Computed values

V6Cr5Al (space group C2/m)
functional: HISS
DOS within ~0.4 eV of EF: 0.520 states/eV per atom

PdGeSe4 (space group P-1), Ge-site Sb, 1/6 substitution
functional: BEEF-vdW
DOS within ~0.4 eV of EF: 0.380 states/eV per atom

IrAg2CuAl4 (space group P3m1), neutral O interstitial, 32-atom cell
functional: LDA
DOS within ~0.4 eV of EF: 0.274 states/eV per atom

TaNbMo2Co10Al2 (space group Imm2)
functional: vdW-DF3-opt2
DOS within ~0.4 eV of EF: 0.868 states/eV per atom

Ni3ZnSi2 (space group P6/mmm), neutral Zn vacancy, supercell size: 36 atoms
functional: r2SCAN
DOS within ~0.4 eV of EF: 0.433 states/eV per atom

ScRhCoIn (space group F-43m), In-site Ga, 1/8 substitution
functional: HSE06
DOS within ~0.4 eV of EF: 0.199 states/eV per atom

GaB2As2Sb (space group Cm), neutral interstitial F, supercell size: 30 atoms
functional: HSE12s
DOS within ~0.4 eV of EF: 0.067 states/eV per atom

Cr3Si-type V3Ge, vanadium-site Cu, 1/24 substitution
functional: PBEsol
DOS within ~0.4 eV of EF: 1.058 states/eV per atom